compound, symmetry, case, functional, remark, result
additional O atom in a-Ta₄N, -, "ensemble average over cells, tunneling effects ignored", RPBE + harmonic transition-state theory on rescaled r2SCAN geometries and vibrations, "not checked against measurements; a most stable site has a host atom moved to another place, and a lower one may have been missed; for H in metallic glasses such barriers are mostly above the measured ones; a learned potential made the glass; may be off by several orders of magnitude", base-10 logarithm of the diffusivity in m²/s at 25 °C -37.9; base-10 logarithm of the diffusivity in m²/s at 100 °C -31.6; base-10 logarithm of the diffusivity in m²/s at 400 °C -20.5
CuAl2, I4/mcm, "C migration by the interstitial mechanism, in the slowest direction, within the (001) plane", RPBE + harmonic transition-state theory on rescaled r2SCAN geometries and vibrations, not checked against measurements, "log10 diffusivity (m²/s, T = 100 °C) -30.1; log10 diffusivity (m²/s, T = 400 °C) -19.2; log10 diffusivity (m²/s, T = 800 °C) -14.1; Arrhenius activation energy E_a of diffusion at 400 °C 1.81 eV; log10 of the diffusion pre-exponential factor D_0 (m²/s) at 400 °C -5.6"
TiSi₂, "Fddd, No. 70", "He diffusing interstitially, along the fastest diffusion axis [001], indexed with a shortest and c longest", RPBE + harmonic transition-state theory on rescaled r2SCAN geometries and vibrations, "not checked against measurements; most of the impurity would be trapped at vacancies, so a measured diffusivity would be lower", "log10 diffusivity (m²/s, T = 100 °C) -9.4; log10 diffusivity (m²/s, T = 400 °C) -8.1; log10 diffusivity (m²/s, T = 800 °C) -7.4; Arrhenius activation energy E_a of diffusion at 400 °C 0.23 eV; log10 of the diffusion pre-exponential factor D_0 (m²/s) at 400 °C -6.4"
additional F atom in a-Mo₂C, -, "ensemble average over cells, tunneling effects ignored", RPBE + harmonic transition-state theory on rescaled r2SCAN geometries and vibrations, "not checked against measurements; a most stable site has a host atom moved to another place, and a lower one may have been missed; an unconverged hop may be higher; a site's energy may be too low, if the glass itself settled; for H in metallic glasses such barriers are mostly above the measured ones; a learned potential made the glass; may be off by several orders of magnitude", base-10 logarithm of the diffusivity in m²/s at 25 °C -42.0; base-10 logarithm of the diffusivity in m²/s at 100 °C -35.0; base-10 logarithm of the diffusivity in m²/s at 400 °C -22.5
Pd2Si, P-62m, "O migration by the interstitial mechanism, in the slowest direction, within the (001) plane", r2SCAN+rVV10 + harmonic transition-state theory on rescaled r2SCAN geometries and vibrations, "not checked against measurements; one saddle of the network is mostly a move of host atoms, with an assumed prefactor; reaching this path from the most stable site may cost more", "log10 diffusivity (m²/s, T = 100 °C) -30.6; log10 diffusivity (m²/s, T = 400 °C) -20.3; log10 diffusivity (m²/s, T = 800 °C) -15.6; Arrhenius activation energy E_a of diffusion at 400 °C 1.70 eV; log10 of the diffusion pre-exponential factor D_0 (m²/s) at 400 °C -7.6"
RhAl, "Pm3̄m, No. 221", C diffusing interstitially, r2SCAN + harmonic transition-state theory, not checked against measurements, "log10 diffusivity (m²/s, T = 100 °C) -12.1; log10 diffusivity (m²/s, T = 400 °C) -9.6; log10 diffusivity (m²/s, T = 800 °C) -8.3; Arrhenius activation energy E_a of diffusion at 400 °C 0.43 eV; log10 of the diffusion pre-exponential factor D_0 (m²/s) at 400 °C -6.3"
W, "Im3̄m, No. 229", C diffusing interstitially, r2SCAN+rVV10 + harmonic transition-state theory on rescaled r2SCAN geometries and vibrations, the same calculation in r2SCAN missed its lab check on diffusivities, "log10 diffusivity (m²/s, T = 100 °C) -28.5; log10 diffusivity (m²/s, T = 400 °C) -18.8; log10 diffusivity (m²/s, T = 800 °C) -14.2; Arrhenius activation energy E_a of diffusion at 400 °C 1.63 eV; log10 of the diffusion pre-exponential factor D_0 (m²/s) at 400 °C -6.6"
Hf, "P6₃/mmc, No. 194", "H diffusing interstitially, without tunneling correction, fastest direction, weak anisotropy", r2SCAN + harmonic transition-state theory, this method missed its lab check on activation energies, "log10 diffusivity (m²/s, T = 100 °C) -12.7; log10 diffusivity (m²/s, T = 400 °C) -9.8; log10 diffusivity (m²/s, T = 800 °C) -8.4; Arrhenius activation energy E_a of diffusion at 400 °C 0.49 eV; log10 of the diffusion pre-exponential factor D_0 (m²/s) at 400 °C -6.1"
NbN, "P6̄m2, No. 187", "H diffusing interstitially, slowest axis, which lies in the (001) plane, without tunneling correction", r2SCAN+rVV10 + harmonic transition-state theory on rescaled r2SCAN geometries and vibrations, not checked against measurements, "log10 diffusivity (m²/s, T = 100 °C) -36.5; log10 diffusivity (m²/s, T = 400 °C) -22.7; log10 diffusivity (m²/s, T = 800 °C) -16.3; Arrhenius activation energy E_a of diffusion at 400 °C 2.30 eV; log10 of the diffusion pre-exponential factor D_0 (m²/s) at 400 °C -5.5"
Ta₂AlC, "P6₃/mmc, No. 194", "H diffusing interstitially, along [001], the slowest diffusion direction, tunneling neglected", PBEsol + harmonic transition-state theory on rescaled r2SCAN geometries and vibrations, not checked against measurements, "log10 diffusivity (m²/s, T = 100 °C) -41.0; log10 diffusivity (m²/s, T = 400 °C) -24.9; log10 diffusivity (m²/s, T = 800 °C) -17.5; Arrhenius activation energy E_a of diffusion at 400 °C 2.65 eV; log10 of the diffusion pre-exponential factor D_0 (m²/s) at 400 °C -5.0"
Nb, "Im3̄m, No. 229", C diffusing interstitially, RPBE + harmonic transition-state theory on rescaled r2SCAN geometries and vibrations, the same calculation in r2SCAN missed its lab check on diffusivities, "log10 diffusivity (m²/s, T = 100 °C) -24.6; log10 diffusivity (m²/s, T = 400 °C) -16.6; log10 diffusivity (m²/s, T = 800 °C) -12.8; Arrhenius activation energy E_a of diffusion at 400 °C 1.34 eV; log10 of the diffusion pre-exponential factor D_0 (m²/s) at 400 °C -6.6"
TiAl, "P4/mmm, No. 123", "B diffusing interstitially, least favorable direction for diffusion, contained in the (001) plane", RPBE + harmonic transition-state theory on rescaled r2SCAN geometries and vibrations, "not checked against measurements; run without spin, though r2SCAN would give the crystal moments", "log10 diffusivity (m²/s, T = 100 °C) -33.2; log10 diffusivity (m²/s, T = 400 °C) -20.8; log10 diffusivity (m²/s, T = 800 °C) -15.0; Arrhenius activation energy E_a of diffusion at 400 °C 2.07 eV; log10 of the diffusion pre-exponential factor D_0 (m²/s) at 400 °C -5.3"
NiSi, "Pnma, No. 62", "He diffusing interstitially, via kick-out of Si by He, along the fastest diffusion direction, [010]", r2SCAN+rVV10 + harmonic transition-state theory on rescaled r2SCAN geometries and vibrations, "not checked against measurements; most of the impurity would be trapped at vacancies, so a measured diffusivity would be lower", "log10 diffusivity (m²/s, T = 100 °C) -17.8; log10 diffusivity (m²/s, T = 400 °C) -12.5; log10 diffusivity (m²/s, T = 800 °C) -9.9; Arrhenius activation energy E_a of diffusion at 400 °C 0.89 eV; log10 of the diffusion pre-exponential factor D_0 (m²/s) at 400 °C -5.8"
IrSi, "Pnma, No. 62", "H diffusing interstitially, direction of most rapid transport [010], excluding tunnelling effects", r2SCAN+rVV10 + harmonic transition-state theory on rescaled r2SCAN geometries and vibrations, not checked against measurements, "log10 diffusivity (m²/s, T = 100 °C) -12.4; log10 diffusivity (m²/s, T = 400 °C) -9.7; log10 diffusivity (m²/s, T = 800 °C) -8.6; Arrhenius activation energy E_a of diffusion at 400 °C 0.43 eV; log10 of the diffusion pre-exponential factor D_0 (m²/s) at 400 °C -6.5"
Ti, "P6₃/mmc, No. 194", "H diffusing interstitially, over-barrier hopping only, D_min direction, D nearly independent of direction", PBEsol + harmonic transition-state theory on rescaled r2SCAN geometries and vibrations, the same calculation in r2SCAN missed its lab check on activation energies, "log10 diffusivity (m²/s, T = 100 °C) -13.9; log10 diffusivity (m²/s, T = 400 °C) -10.4; log10 diffusivity (m²/s, T = 800 °C) -8.8; Arrhenius activation energy E_a of diffusion at 400 °C 0.58 eV; log10 of the diffusion pre-exponential factor D_0 (m²/s) at 400 °C -6.1"
Ta, "Im3̄m, No. 229", O diffusing interstitially, RPBE + harmonic transition-state theory on rescaled r2SCAN geometries and vibrations, the same calculation in r2SCAN missed its lab check on diffusivities, "log10 diffusivity (m²/s, T = 100 °C) -18.6; log10 diffusivity (m²/s, T = 400 °C) -13.4; log10 diffusivity (m²/s, T = 800 °C) -10.9; Arrhenius activation energy E_a of diffusion at 400 °C 0.87 eV; log10 of the diffusion pre-exponential factor D_0 (m²/s) at 400 °C -6.8"